First-principles data

| formula | symmetry | case | functional | remark | result |
|---|---|---|---|---|---|
| (010) monoclinic In2ZrF6 surface | C2/m | 15.5 Å thick layer | HSE12s | - | electron affinity χ 3.18 eV |
| monoclinic KZrSe2F | P21/m | - | HSE06 hybrid DFT | - | average volume per atom 25.9 Å3/atom |
| tetragonal Nb5Mn4Ru | P4/mmm | Co-for-Ru substitution (Co_{Ru}), substituted fraction x = 1/4 | r2SCAN meta-GGA | - | unit-cell edge length a 3.067 Å; unit-cell parameter c 15.39 Å; mean dopant-site bond length (CN = 14) 2.863 Å; volume change per atom -0.321 % |
| BaN3Cl | P21/m | (010) surface, 8.9 Å film | BEEF-vdW | - | electron affinity χ 1.93 eV |
| rhombohedral Li4CuCl5 | R3m | Pd-for-Li substitution (Pd_{Li}) (site 3 of 4), substituted fraction x = 1/16 | DFT (PBEsol) | - | total spin moment ms of the cell 1 μ_B; largest local magnetic moment (spin contribution) 0.434 μ_B |
| MgTaPd6 | P4/mmm | In substituting for Mg, 1 in 4 | r2SCAN meta-GGA | - | unit-cell edge length a 3.946 Å; unit-cell parameter c 7.855 Å; mean dopant-site bond length (CN = 12) 2.829 Å; volume change per atom 0.656 % |
| trigonal HfTe2 | P-3m1 | neutral missing Hf atom (v_{Hf}), biaxial ε∥ = -2.4% on (0001), 27 atoms/cell | optB88-vdW | doubtful | electronic DOS in a window of about ±0.4 eV centered on the Fermi energy 0.401 states/eV per atom |
| monoclinic In3GaSb4 | C2 | - | vdW-DF-C09 | - | electronic DOS in a window of about ±0.4 eV centered on the Fermi energy 0.428 states/eV per atom |
| (11-20) hexagonal La2O2S surface | - | 8.0 Å thick layer | DFT-LDA | - | electron affinity χ 2.00 eV |
| monoclinic Sc6GeS5 | C2/m | - | optB86b-vdW | doubtful: it includes the strain energy of another functional's geometry | heat of formation -1.90 eV atom⁻¹ |
| monoclinic Ta2NbW3 | C2/m | Hf-for-Ta substitution (Hf_{Ta}) (site 2 of 3), substituted fraction x = 1/12 | DFT-LDA | doubtful: it includes the strain energy of another functional's geometry | substitution energy E_sub 0.58 eV |
| (111) cubic Rh3Sn surface | Pm-3m | 11.3 Å thick layer | r2SCAN meta-GGA | - | vacuum work function 4.71 eV |
| NbVMo3 | C2/c | Fe substituting for Mo (next to 7 Mo, 6 Nb and 1 V), 1 in 18 | HSE06 hybrid DFT | doubtful: it includes the strain energy of another functional's geometry | substitution energy E_sub 2.21 eV |
| monoclinic Sr2AsPF2 | Pm | - | PET-MAD-S 1.6 (machine-learned potential) | - | alloy formation enthalpy from the Cmcm parent compounds SrAsF and SrPF 12.44 meV/atom |
| A15 Mo3Ir | - | Au-for-Mo substitution (Au_{Mo}), substituted fraction x = 1/24 | MS-PBEl | doubtful: it includes the strain energy of another functional's geometry | substitution energy E_sub 0.84 eV |
| hexagonal Sc4P3Te | P63/mmc | N-for-P substitution (N_{P}) (site 1 of 2), substituted fraction x = 1/18 | PET-MAD-S 1.6 (machine-learned potential) | - | substitution energy E_sub 0.56 eV |
| trigonal Ti2Ni3Si4 | P-3m1 | - | HSE12s | - | calculated energy band gap 0.00 eV |
| alpha-PbO2-type SnO2 | Pbcn | Li substituting for Sn, 1 in 16 | DFT-LDA | - | total spin moment ms of the cell 3 μ_B; largest local magnetic moment (spin contribution) 0.493 μ_B |
| Na2SrPbCl6 | R3 | neutral H interstitial, 40-atom cell, from the pure elements | HSE06 hybrid DFT | doubtful: it includes the strain energy of another functional's geometry | formation enthalpy 2.82 eV |
| tetragonal AuAg2In | P4/mmm | neutral missing Au atom (v_{Au}), supercell of 32 atoms | GAM | - | electronic DOS in a window of about ±0.4 eV centered on the Fermi energy 0.306 states/eV per atom |
| (10-10) trigonal Mg4Pd2Ag3 surface | P-3m1 | 15.6 Å thick layer | DFT (PBEsol) | - | surface energy 1.27 J/m^2 |
| (100) tetragonal Ti2Ge surface | P4/nmm | 11.0 Å thick layer | r2SCAN+SOC | - | calculated energy band gap 0.00 eV |
| tetragonal Ir8Al7Co | I4/mmm | near configuration | r2SCAN meta-GGA | doubtful | pairwise interaction energy ΔE_int (positive = repulsive) 0.365 eV |
| Hf2SnS2Se4 | P3m1 | P substituting for Se (site 2 of 4), 1 in 16 | r2SCAN+D3(BJ) | doubtful: the moment doesn't fit the electron count, so bands are partly filled on this k-mesh | total spin moment ms of the cell 0.556 μ_B; largest local magnetic moment (spin contribution) 0.121 μ_B |